DFT results

| Formula | System | Theory | Remark | Weight of the assigned motion in the band [%] |
|---|---|---|---|---|
| amorphous InGaZnO₄ with a surface OH density of 6.9 nm⁻² | band of the bend of CH bonded to two C and O (mixed with the umbrella of CH3 bonded to C; 2 modes per cell) at the reacting site before the step O-AlMe(OiPr)* + H2O → O-Al(OH)(OiPr)* + CH4 (earlier: AlMe2(OiPr) monomer binds at O-H and loses Me as CH4), 1.2 nm² cell | r2SCAN+rVV10 | one small patch, and a learned potential made the glass | 63 |
| β-phase Si₃N₄ (0001) surface with areal densities of 6.0 NH₂/nm² and 6.0 NH/nm² | band of the rock of NH2 bonded to Si (2 modes per cell) at the reacting site before the step N-H* + SiMe3Cl → N-SiMe2Cl* + CH4, 1.5 nm² cell | r2SCAN+rVV10 | less sure, as it couples to atoms that were held | 78 |
| hydroxylated α-Al₂O₃(0001) slab bearing 15.3 bridging OH per square nanometer of surface | band of the bend of OH bonded to Hf (one mode per cell) at the reacting site before the step O-H* + O-Hf(OH)3* → (O)2Hf(OH)2* + H2O (earlier: HfCl4 binds at O-H and loses Cl as HCl, then H2O replaces the grafted group's Cl with OH, releasing HCl (three times)), 1.4 nm² cell | r2SCAN+rVV10 | less sure, as it couples to atoms that were held | 46 |
| aminated monoclinic HfO2(001), with 3.8 bridging NH2 and 3.8 bridging OH per nm² | band of the bend of OH bonded to three Hf (mixed with the twist of NH2 bonded to two Hf; the lower in wavenumber of 2 such; one mode per cell) at the reacting site after the step N-H* + HfCl4 → N-HfCl3* + HCl, 1.1 nm² cell | r2SCAN+rVV10 | the product may have lower forms | 45 |
| bare Co(0001) surface | band of the bend of NH bonded to C and two Co (mixed with the bend of CH bonded to two C; C-C stretch of CH bonded to two C; the 2nd highest in wavenumber of 3 such; one mode per cell) at the reacting site after the step aniline → NHPh* + H* (aniline dissociates at a bond to H), 0.8 nm² cell | r2SCAN+rVV10 | the product may have lower forms | 23 |
| bare Ru(0001) surface | band of the antisymmetric deformation of CH3 bonded to Si (mixed with the umbrella of CH3 bonded to N; the higher in wavenumber of 2 such; 3 modes per cell) at the reacting site after the step SiMe3* → SiMe2* + Me* (earlier: SiMe3(NMe2) dissociates at its bond to NMe2), 1.0 nm² cell | r2SCAN+rVV10 | the product may have lower forms | 76 |
| α-cristobalite SiO2(101) with 4.9 single silanols per nm² | band of the bend of OH bonded to Hf and Ta (mixed with the Hf-O stretch of O bonded to Hf and Ta; the lower in wavenumber of 2 such; one mode per cell) at the reacting site after the step Ta-O-H* + HfCl4 → Ta-O-HfCl3* + HCl (earlier: TaCl5 binds at O-H and loses Cl as HCl, then H2O replaces the grafted group's Cl with OH, releasing HCl (four times)), 1.6 nm² cell | r2SCAN+rVV10 | the product may have lower forms | 51 |
| NH₂/NH₃-terminated AlN(0001) (3:1 ratio, all surface Al atoms capped) | band of the wag of NH2 bonded to Al (mixed with the rock of NH2 bonded to Al; the 2nd highest in wavenumber of 4 such; 2 modes per cell), 1.0 nm² cell | r2SCAN+rVV10 | the slab has an unscreened polarization field | 49 |